Calculated properties

1. a single Al adatom on Rh(111) under 1.5% of biaxial compression: PBEsol distance to the nearest Rh atom (at its lowest site) 2.41 Å, height above the clean surface's outermost atom (at its lowest site) 1.85 Å, Bader charge (at its lowest site) 1.23 e, magnitude of its Hirshfeld spin moment (at its lowest site) 0.00 μB, energy in the hcp hollow less that in the fcc hollow -0.063 eV